Simulation summary

crystal; space group; case; functional; remark; result
hexagonal tantalum nitride (TaN); P-6m2; V_N–I complex, I next to 6 Ta and 8 N, including the vacancy's formation, I taken from HI with release of H2, removed N referred to the pure element; PBEsol on rescaled r2SCAN geometries; "not checked against measurements; the small cell strains the trapped impurity, raising its energy"; "energy of solution ΔE_sol (ZPE not included) 12.16 eV; energy of dissolution (r2SCAN ZPVE included) 12.20 eV"
the aqueous reaction S(O)2(OH)(OOH) + SiH(OSiH3)3 → H2SO4 + Si(OH)(OSiH3)3; -; undissociated molecules at 1 mol/L in pure water, no explicit solvent; ωB97M-V/C-PCM//B3LYP-D4; checked against only a few measurements; G(products) − G(reactants) at 25 °C -462.1 kJ mol⁻¹
alpha-SnO; P4/nmm; K on Sn's site next to Y on Sn's site, charge 0; r2SCAN meta-GGA; such values missed their lab check; "O 1s XPS binding energy shift from the pristine host (initial-state approximation, one atom 1.5 Å away from the defect center) -0.68 eV; O 1s XPS binding energy shift from the pristine host (initial-state approximation, one atom 1.6 Å away from the defect center) -0.64 eV; mean initial-state O 1s binding energy shift of 2 atoms at 3.1 Å from the defect centre, relative to the pristine crystal -0.29 eV; mean initial-state O 1s binding energy shift of 2 atoms at 3.2 Å from the defect centre, relative to the pristine crystal -0.57 eV"
amorphous indium-gallium oxide (1:2 In:Ga); -; "O atom (bonded to 3 Ga; 3.08 Å from the defect) at an O vacancy with two H 3.5 and 4.1 Å away (charge 0; as two H on metals; the missing O was bonded to 1 In and 2 Ga; the metals nearest to the vacant site are Ga at 2.0 Å, In at 2.0 Å, Ga at 2.3 Å, In at 3.0 Å and In at 3.5 Å)"; r2SCAN meta-GGA; "not checked against measurements; a learned potential made the glass; with the core hole its sign may differ"; "ΔEB(O 1s, initial state) with respect to the pristine-film O average 0.03 eV; O 1s BE shift (initial state only, same atom, defective minus pristine) -0.01 eV"
Mn diffusion along the Σ11 (113)[1-10] symmetric tilt grain boundary in fcc Ir; -; -; GGA-PBEsol; the same calculation in r2SCAN missed its lab check; "[1-10] diffusion activation energy, migration plus any defect formation 2.90 eV; [33-2] diffusion activation energy, migration plus any defect formation 4.26 eV; minimum activation energy over directions, referenced to bulk diffusion -1.65 eV; activation energy in the easiest direction minus the bulk value, plus the segregation energy -1.70 eV"
Pt(CH2CHCH2)2 adsorbed on Si-terminated PtSi(011) (axes b < a < c) carrying 17.7 preadsorbed Pt per nm²; -; 1.58 nm² cell; RPBE//rev-vdW-DF2; "the same calculation in rev-vdW-DF2 missed its lab check on clean surfaces; the surface itself rearranges; it binds differently on the clean surface"; E_ads − E_ads(clean surface), positive if weaker 0.90 eV
zinc-blende GeSi; F-43m; interstitial N, ordered model, charge +1, no free-carrier scattering, 1e20 defects/cm³; PBEsol (partly with r2SCAN force constants) + T-matrix and Boltzmann transport; "the same calculation in r2SCAN missed its lab check on dopants that give free carriers; rough, as its electronic state depends on the k-points; the real, disordered material conducts heat much less well; rough, as an atom is too loosely held to be harmonic; the force constants are rough"; κL (300 K, massless defect, IFC perturbation only) 35.7 W/(m·K)
amorphous In-Ga-Zn oxide (In:Ga:Zn = 3:2:1); -; "In atom (bonded to 6 O; 3.66 Å from the defect) at an O vacancy holding one H (charge +1; as H on metal; the missing O was bonded to 2 In, 1 Ga and 1 Zn; nearest metals Ga at 1.8 Å, Zn at 2.1 Å, In at 2.2 Å, In at 2.5 Å and In at 3.4 Å)"; r2SCAN meta-GGA; "not checked against measurements; a learned potential made the glass; without the cell's charged background, about 0.2 eV higher per unit of positive charge; with the core hole its sign may differ"; "ΔEB(In 1s, initial state) with respect to the pristine-film In average -0.28 eV; In 1s BE shift (initial state only, same atom, defective minus pristine) 0.05 eV"
IrO2; P42/mnm; interstitial Cl, another low site, Cl takes a site of O and pushes that atom out, Cl next to 3 Ir and 4 O, host O displaced off the lattice sites, 0.26 Å from the nearest ideal O site; RPBE on rescaled r2SCAN geometries; not checked against measurements; ΔE without ZPE vs. the lowest-energy r2SCAN site (Cl next to 3 Ir and 2 O, host O off-lattice) -0.06 eV
GeSe2 glass; -; one N2 molecule, at one cell's bottleneck, centred 2.02 Å from the nearest atom of the undisturbed glass, closest contact N to Se 3.01 Å; transition-state theory on r2SCAN+rVV10; "not checked against measurements; a learned potential made the glass; uncertain by an order of magnitude or more; a real film may be far more permeable"; "log_10 of the 25 °C dilute-gas permeability through that cell, expressed in mol s⁻¹ m⁻¹ Pa⁻¹ -26.4; log_10 of the 200 °C dilute-gas permeability through that cell, expressed in mol s⁻¹ m⁻¹ Pa⁻¹ -22.0; log_10 of the 400 °C dilute-gas permeability through that cell, expressed in mol s⁻¹ m⁻¹ Pa⁻¹ -19.6"
second transition state in the aqueous cleavage of the Si-Si bond of SiF3-Si(SiH3)(GeH3)2 (a cluster model of SiGe) by HF; -; "3 further explicit waters, etchant at 1 mol/L, associative path; at this point: Si-Si breaks"; ωB97M-V/SMD//B3LYP-D4; -; "WBI of the Si–Si bond to the leaving group 0.15; net atomic charge of the silicon centre from intrinsic atomic orbitals 2.13 e; IAO partial charge of the leaving silicon atom -0.43 e"
CH2CCHCO(ads) on RuAl(110) with Al/Ru termination; -; -; RPBE//rev-vdW-DF2; the same calculation in rev-vdW-DF2 missed its lab check; formation energy referenced to gas-phase CH4, H2O and H2 5.96 eV
atomic I adsorbate on Si-terminated IrSi(011), indexed with b < a < c, with a preadsorbed Si density of 7.6 per nm²; -; 1.57 nm² cell; r2SCAN+rVV10//rev-vdW-DF2; "the same calculation in rev-vdW-DF2 missed its lab check on clean surfaces; the surface itself rearranges"; "adsorption energy ΔE_ads (exothermic negative) -2.69 eV; E_ads − E_ads(clean surface), positive if weaker -0.01 eV"
aqueous-phase reaction [Zr(OH)2(H2O)6]²⁺ + C2H5NO2 → [Zr(C2H4NO2)(OH)(H2O)4]²⁺ + 3 H2O; -; ligand, in any protonation state: acetohydroxamate; DLPNO-CCSD(T)/CBS//B3LYP-D4 plus ωB97M-V/SMD solvation with no outer waters; not checked against measurements, and ωB97M-V/SMD's mean absolute error on binding constants is 9.3 log units; log10 equilibrium constant (25 °C) 14.2
clean (100) facet of TiN; -; ordered monolayer of the phosphonic acid C7H9O3P (R-PO(OH)2 → RPO3H* + ½ H2, R = benzyl), 4.48 molecules per nm², 2 per cell; r2SCAN+rVV10 on rev-vdW-DF2 geometries; not checked against measurements; "average reaction energy per adsorbate (uncoated surface and gas as reference, negative = favourable) -3.73 eV; work function of the surface without the monolayer 2.79 eV"
amorphous Si2N2O with NH2, OH and NH surface densities of 1.7, 3.4 and 3.4 nm⁻², respectively; -; "etch step (*NH)(*O)Si(OH)2 + H2O(g) + H2O(g) → (*NH)Si(OH)3 + *OH + H2O(g) (H2O breaking the Si-O back bond, with a second H2O as the proton's relay; once the site has reacted with 1 H2O), at the Si that starts bonded to O at 1.62, O at 1.63, O at 1.66 and N at 1.71 Å, whose 1.66 Å bond breaks, 1.18 nm² cell"; r2SCAN+rVV10; "one patch of a glass that a learned potential made; one site of one small amorphous model; the surface is metastable, as it has a lower form"; "E_HOMO − E_vac of the slab before reaction -5.32 eV; slab LUMO energy vs. vacuum before the reaction step -0.93 eV"
corundum (alumina); -; nitrogen incorporated on the oxygen sublattice complexed with calcium incorporated on the aluminum sublattice, charge -1, spin 1/2, about C1 symmetry, nucleus: N with 3 Al at 1.86 to 1.96 Å and 1 Ca at 2.31 Å, part of the defect and with the most spin; PBEsol on HSE06 geometries; -; "isotropic ¹⁴N hfcc 17.4 MHz; axial part b of the ¹⁴N hyperfine interaction (A∥ = a_iso + 2b) 36.3 MHz; ¹⁴N quadrupole coupling constant e²qQ/h 5.64 MHz; spin density integrated over the atom's Voronoi cell 0.788 electrons"
gas-phase dissociative electron attachment e⁻ + Se(OH)(OtBu) → Se(OtBu)⁻ + OH; -; -; ωB97M-V//ωB97X-D3(BJ); not checked against measurements; thermodynamic energy threshold E_thr at 0 K 1.06 eV
short-circuited Ru(0001)/Hf0.5Zr0.5O2(111)/Ru(0001) capacitor with a polar Pca2_1 film; -; 6 cation planes thick, ordered alloy, hcp Ru strained to fit the film, abrupt single-domain model, polarization counted from cubic fluorite, with Mo in place of the metal of the electrode's first plane at its top interface; r2SCAN+rVV10; not checked against measurements; "difference in average electron barrier height of the two interfaces (polarization up minus down) -0.08 eV; areal energy difference ΔE/A (polarised up minus polarised down) 0.10 J/m^2; first-order estimate of the voltage applied to the top electrode for equal stability of both polarities -0.14 V"
β-Si3N4(0001) (NH2: 6.0 nm⁻², NH: 6.0 nm⁻²); -; etch step (*N)2(*NH)Si(SH) + HCl(g) → (*N)2(*NH)SiCl + H2S(g) (HCl replacing SH), 1.50 nm² cell; r2SCAN+rVV10; the saddle may be that of another motion; μ⊥(TS) − μ⊥(initial surface) per cell, positive toward the vacuum -0.92 e Å
wurtzite AlN with 8.33% Li and 8.33% P on the cation sublattice; -; stress-free, one quasi-random Al40Li4P4N48 cell, lowest unconstrained path found for polarization reversal in 48 formula units; HSE06 on r2SCAN+rVV10 geometries; not checked against measurements; activation barrier for ferroelectric switching 61.6 meV per formula unit
missing O atom near the interface of a HfO2 film on Ge(001); -; 0.2 Å into the amorphous HfO2 from interface 2, the lower (001) face of Ge against HfO2, at a site bonded to 2 Ge + 1 Hf; HSE06 hybrid DFT; "one site in one model; one charge is only metastable; includes a wider rearrangement of the stack; this method missed its lab check; includes rebonding"; mass-weighted atomic displacement on charge capture or emission, ΔQ (0/-2) 31.2 amu^½ Å
tetragonal titanium trialuminide (TiAl3); I4/mmm; iodine interstitial, most stable site, I takes a site of Al and pushes that atom out, I next to 4 Ti and 8 Al, host Al displaced off the lattice sites; r2SCAN meta-GGA; -; "lowest of the three local vibrational mode energies of I (host atoms fixed) 16 meV; ħω_2 of I in the frozen host (ω1 ≤ ω2 ≤ ω3) 19 meV; energy of the highest of the three local vibrational modes of I in a frozen host lattice 19 meV"
cubic zirconium nitride (ZrN); Fm-3m; unsupported 2.98-nm-thick nanosheet with (100) faces, made, 13 atomic layers, 300 K, current along [011]; PBEsol + non-self-consistent spin-orbit coupling on rescaled r2SCAN geometries; not checked against measurements; "ballistic conductance per unit width 39.7 G₀/nm; specific ballistic conductance Gb/A 1.04 ×10¹⁵ S/m²; area-normalized ballistic conductance relative to bulk 0.913; electrical conductivity normalized to the bulk value for the same constant relaxation time 0.841"